Simulation summary

At the r²SCAN level, Mg3Si2 (P4/mbm) shows a mean atoms-in-molecules (AIM) charge on Mg of 1.53 e and a mean atoms-in-molecules (AIM) charge on Si of -2.29 e. According to r²SCAN+rVV10, tetragonal Y5HgSe4 (#87) has a mean atoms-in-molecules (AIM) charge on Y of 1.73 e, a mean atoms-in-molecules (AIM) charge on Hg of -2.27 e and a mean atoms-in-molecules (AIM) charge on Se of -1.60 e. At the r²SCAN level, tetragonal Mg2CuAu9 (#123) shows a mean atoms-in-molecules (AIM) charge on Mg of 1.65 e, a mean atoms-in-molecules (AIM) charge on Cu of 0.40 e and a mean atoms-in-molecules (AIM) charge on Au of -0.41 e. According to r²SCAN+rVV10, CsLiBeBr4 (P21/m) has a mean atoms-in-molecules (AIM) charge on Cs of 0.86 e, a mean atoms-in-molecules (AIM) charge on Li of 0.91 e, a mean atoms-in-molecules (AIM) charge on Be of 1.69 e and a mean atoms-in-molecules (AIM) charge on Br of -0.86 e. At the r²SCAN level, CaYCuZn (F-43m) shows a mean atoms-in-molecules (AIM) charge on Ca of 1.29 e, a mean atoms-in-molecules (AIM) charge on Y of 1.46 e, a mean atoms-in-molecules (AIM) charge on Cu of -1.41 e and a mean atoms-in-molecules (AIM) charge on Zn of -1.34 e. According to r²SCAN, tetragonal V2RhPd2 (#139) has a mean atoms-in-molecules (AIM) charge on V of 1.05 e, a mean atoms-in-molecules (AIM) charge on Rh of -1.07 e and a mean atoms-in-molecules (AIM) charge on Pd of -0.51 e. According to r²SCAN, monoclinic ErCuW2O8 (#13) has a mean atoms-in-molecules (AIM) charge on Er of 2.29 e, a mean atoms-in-molecules (AIM) charge on Cu of 0.96 e, a mean atoms-in-molecules (AIM) charge on W of 3.05 e and a mean atoms-in-molecules (AIM) charge on O of -1.17 e. According to r²SCAN, rhombohedral Sc4CuGaAl2 (#166) has a mean atoms-in-molecules (AIM) charge on Sc of 1.38 e, a mean atoms-in-molecules (AIM) charge on Cu of -1.31 e, a mean atoms-in-molecules (AIM) charge on Ga of -1.48 e and a mean atoms-in-molecules (AIM) charge on Al of -1.37 e. According to r²SCAN, orthorhombic ZrTiTe (#62) has a mean atoms-in-molecules (AIM) charge on Zr of 1.02 e, a mean atoms-in-molecules (AIM) charge on Ti of 0.76 e and a mean atoms-in-molecules (AIM) charge on Te of -1.78 e. According to r²SCAN+rVV10, tetragonal C6H4MoN6O8Zn2 (#121) has a mean atoms-in-molecules (AIM) charge on Zn of 1.37 e, a mean atoms-in-molecules (AIM) charge on Mo of 2.75 e, a mean atoms-in-molecules (AIM) charge on C of 0.80 e, a mean atoms-in-molecules (AIM) charge on O of -0.77 e, a mean atoms-in-molecules (AIM) charge on N of -0.78 e and a mean atoms-in-molecules (AIM) charge on H of 0.14 e. According to r²SCAN, ZnTeO4 (P2/c) has a mean atoms-in-molecules (AIM) charge on Zn of 1.46 e, a mean atoms-in-molecules (AIM) charge on Te of 3.40 e and a mean atoms-in-molecules (AIM) charge on O of -1.21 e. At the r²SCAN level, MnRhP (P-62m) shows a mean atoms-in-molecules (AIM) charge on Mn of 0.99 e, a mean atoms-in-molecules (AIM) charge on Rh of -0.37 e and a mean atoms-in-molecules (AIM) charge on P of -0.61 e.